DFT results

Re at the coincidence-site interface formed by Ru(0001) and low (α) quartz SiO<sub>2</sub>(0001) with O termination (Ru replaced by a solute atom 0.7 Å from the interface, coverage one solute per 0.82 nm², 13 and 4 surface cells matched, relative rotation 13.9°, SiO<sub>2</sub> strained -0.9% and -0.9%) was studied in r²SCAN (remark: not checked against measurements; an idealized interface, with no sites tried inside the SiO2), where its dopant or impurity segregation energy, bulk Ru substitutional site as zero (negative if trapped) equals -0.25 eV. a single Au adatom on W(110) under 3% of biaxial tension was studied in RPBE (remark: the same calculation in r2SCAN+rVV10 missed its lab check on metal adatoms), where its adatom adsorption energy, E<sub>ads</sub> = E(slab+atom) − E(slab) − E(atom) equals -3.272 eV. Within rev-vdW-DF2 on r²SCAN+rVV10 geometries, the reaction Nb-O + HF → Nb-F + H-O of one molecule with one Nb-O bond in amorphous phase of Nb<sub>2</sub>O<sub>5</sub> (local geometry of one bond selected for a low transition state: length 3.99 Å, Nb–O–Nb angles involving it 55° and 167°, 6 O nearest neighbours at the attacked Nb, 2 Nb at the leaving O) (remark: the same calculation in r2SCAN+rVV10 missed its lab check on reaction energies; a learned potential made the glass; other bonds change too; the search is unsure in glasses with a metal; the molecule falls apart with no barrier; the attacked bond doesn't fully break; counted from a lower form of the glass) is found to have an energy of reaction from the separated gas molecule and glass, negative when energetically favored of -1.25 eV. Within LAK on r²SCAN geometries, an In atom (neighbours O at 1.99, 2.09, 2.12 and 2.49 Å; H at 1.77 Å; nearest metal Zn at 2.94 Å; 1.77 Å from the defect) at an O vacancy holding one H (charge +1; as H on metal; the missing O was bonded to 2 In and 2 Zn; nearest metals In at 1.8 Å, In at 2.1 Å, Zn at 2.4 Å, Zn at 2.7 Å and Zn at 2.9 Å) in amorphous In-Ga-Zn oxide (In:Ga:Zn = 5:1:6) (remark: such values missed their lab check, which had only other elements; a learned potential made the glass; includes a lasting rearrangement of the glass; the sign means little, as η is near 1) is found to have a quadrupole coupling constant C_Q of ¹¹⁵In of -331 MHz and an electric-field-gradient (EFG) asymmetry η of 0.88. SiH<sub>4</sub>* + Cl* → SiH<sub>3</sub>* + HCl* on Ru(0001) (5.9 Cl/nm² precoverage) (1.02 nm² surface supercell) was studied in harmonic transition-state theory on optB88-vdW//rev-vdW-DF2 (remark: the same calculation in rev-vdW-DF2 missed its lab check on clean surfaces' barriers; may be too fast, as any rise to the separated fragments isn't counted), where its lg(k<sub>rev</sub>/s⁻¹) at 300 °C, site-normalised, unit coverages equals 3.9. Within PBEsol ΔSCF on r²SCAN+rVV10 geometries, a surface Ta atom (bonded to H and 10 Ta; level with the adsorbate-free surface's top heavy atom; one of 2 alike) beside the adsorbed product of the step BH3 → BH2* + H* on bare Ta(110) slab (coverage 0.81 × 10¹⁴ cm⁻²) (remark: its lab check passed, but had no case like this; the product may have lower forms) is found to have a Ta 4f7/2 binding energy (referenced to the Fermi level, calibrated to one measured line) of 21.88 eV and a Ta 4f7/2 CLS relative to the substrate component of 0.31 eV. Within ωB97M-V//r²SCAN+rVV10, the reaction SiH3CH3(g) → SiH2CH3* + H* (dissociative adsorption) at two neighbouring atoms of a step's edge (bare C and bare C) on otherwise H-covered 4H-SiC(0001) with bilayer steps (2.62 nm² cell) (remark: not checked against measurements) is found to have a reactant adsorption energy (negative if bound) of -0.35 eV and an energy of the product relative to the separated reactants of -4.33 eV. An O atom (bonded to 1 In and 2 Zn; 2.59 Å from the defect) at an O vacancy (charge +2; the missing O was bonded to 1 In and 2 Zn; nearest metals Zn at 2.0 Å, Zn at 2.1 Å, In at 2.3 Å, Zn at 3.2 Å and In at 3.6 Å) in amorphous In-Zn oxide (In:Zn = 5:1) was studied in LAK on r²SCAN geometries (remark: such values missed their lab check; a learned potential made the glass; the sign means little, as η is near 1), where its electric quadrupole coupling constant C_Q of the O-17 nucleus equals 3.77 MHz.